At the PET-MAD-S 1.6 (machine-learned potential) level, trigonal Cd₃SSe₂ (P3̄m1) shows a ΔEf of -0.7 eV atom⁻¹.